First-principles data

Q: What does r2SCAN+rVV10//rev-vdW-DF2 give for the surface reaction CH2NH_ads → CH2_ads + NH_ads at the Al/Sc-terminated (111) surface of Al3Sc (remark: the same calculation in rev-vdW-DF2 missed its lab check)?
A: The intrinsic activation energy of the surface step, from the adsorbed reactant is 1.10 eV and the saddle-point energy with respect to the gaseous reactant is -1.21 eV.

Task: estimate the r2SCAN+rVV10//rev-vdW-DF2 result for the dissociation of adsorbed SiF3 into adsorbed SiF2 and F on Mo(321) (remark: the same calculation in rev-vdW-DF2 missed its lab check).
Answer: intrinsic activation energy of the surface step, from the adsorbed reactant 0.27 eV

Task: estimate the optB88-vdW//rev-vdW-DF2 result for the reaction SiCl3N(CH3)2* → SiCl2N(CH3)2* + Cl* on Ni/Si-terminated NiSi(111) (remark: the same calculation in rev-vdW-DF2 missed its lab check; the saddle is mainly another motion than the bond's breaking).
Answer: intrinsic activation energy of the surface step, from the adsorbed reactant 0.33 eV and saddle-point energy with respect to the gaseous reactant -0.47 eV

Q: What does r2SCAN+rVV10//rev-vdW-DF2 give for the decomposition of adsorbed RuO(Me-amd) to adsorbed Ru(Me-amd) and adsorbed O on ruthenium (10-11) (Me-amd: N,N'-dimethylacetamidinate) (remark: the same calculation in rev-vdW-DF2 missed its lab check)?
A: The intrinsic activation energy of the surface step, from the adsorbed reactant is 0.35 eV.

Task: estimate the r2SCAN+rVV10//rev-vdW-DF2 result for the reaction cyclo[CCCHCHCH]* → cyclo[CCCCHCH]* + H* on Al/Ir-terminated IrAl(110) (remark: the same calculation in rev-vdW-DF2 missed its lab check).
Answer: intrinsic activation energy of the surface step, from the adsorbed reactant 1.59 eV

Task: estimate the r2SCAN+rVV10//rev-vdW-DF2 result for F loss from SiClF* to give SiCl* and F* on the Si-terminated (10-11) facet of hexagonal-phase MoSi2 (remark: the same calculation in rev-vdW-DF2 missed its lab check).
Answer: intrinsic activation energy of the surface step, from the adsorbed reactant 0.37 eV

Q: What does r2SCAN+rVV10//rev-vdW-DF2 give for the dissociation step MoO2(NH)(ad) → MoO2(ad) + NH(ad) on β-Mo2N(001) with mixed Mo/N termination (remark: the same calculation in rev-vdW-DF2 missed its lab check)?
A: The intrinsic activation energy of the surface step, from the adsorbed reactant is 1.02 eV.

Task: estimate the r2SCAN+rVV10//rev-vdW-DF2 result for the reaction CH2NH* → CH2* + NH* on Si-terminated TaSi2(10-12) (remark: the same calculation in rev-vdW-DF2 missed its lab check; the surface itself rearranges).
Answer: intrinsic activation energy of the surface step, from the adsorbed reactant 1.04 eV and saddle-point energy with respect to the gaseous reactant -1.19 eV

Task: estimate the rev-vdW-DF2 result for the dissociation of adsorbed OCHC(O)O into adsorbed OC(O)CO and H on Cu(111) (remark: this method missed its lab check).
Answer: intrinsic activation energy of the surface step, from the adsorbed reactant 1.16 eV

Q: What does RPBE//rev-vdW-DF2 give for the reaction Al(C2H5)(acac)* → Al(acac)* + C2H5* on Al/Ni-terminated NiAl(110) (acac: acetylacetonate)?
A: The intrinsic activation energy of the surface step, from the adsorbed reactant is 0.69 eV.

Q: What does RPBE//rev-vdW-DF2 give for SiBrN(CH3)2(ads) → N(CH3)2(ads) + SiBr(ads) on C54-phase TiSi2(111) with Si termination?
A: The intrinsic activation energy of the surface step, from the adsorbed reactant is 0.57 eV.

Q: What does optB88-vdW//rev-vdW-DF2 give for the reaction Cu(acac)2* → Cu(CH3C(O)CHC(CH2)O)(acac)* + H* on Al-terminated θ-CuAl2(001) precovered with 1.1 acac per nm² (1.83 nm² cell, acac: acetylacetonate) (remark: the same calculation in rev-vdW-DF2 missed its lab check on clean surfaces' barriers; it may split as it lands)?
A: The intrinsic activation energy of the surface step, from the adsorbed reactant is 0.87 eV.

Q: What does RPBE//rev-vdW-DF2 give for H loss from cyclo[CH2CH2CH2CH2CH]* to the surface, giving cyclo[CH2CH2CH2CHCH]* + H*, on Rh(111) (remark: the saddle is mainly another motion than the bond's breaking)?
A: The intrinsic activation energy of the surface step, from the adsorbed reactant is 0.28 eV.

Task: estimate the r2SCAN+rVV10//rev-vdW-DF2 result for the surface reaction CHNH_ads → CH_ads + NH_ads at the Hf/N-terminated (100) surface of HfN (remark: the same calculation in rev-vdW-DF2 missed its lab check; the program warned about an electronic state; a much lower path may exist).
Answer: intrinsic activation energy of the surface step, from the adsorbed reactant 2.06 eV

Task: estimate the optB88-vdW//rev-vdW-DF2 result for loss of one Cl atom from adsorbed SiClCH2CHCH2 to the surface, forming SiCH2CHCH2* and Cl*, on Si-terminated CoSi2(111) (remark: the same calculation in rev-vdW-DF2 missed its lab check; the saddle has no imaginary mode on a rigid slab).
Answer: intrinsic activation energy of the surface step, from the adsorbed reactant 0.84 eV

Q: What does rev-vdW-DF2 give for the decomposition of adsorbed CH3NCH2 to adsorbed CH3NCH and adsorbed H on the nitrogen-terminated (10-11) face of ε-TaN (remark: this method missed its lab check)?
A: The intrinsic activation energy of the surface step, from the adsorbed reactant is 0.47 eV and the saddle-point energy with respect to the gaseous reactant is -2.78 eV.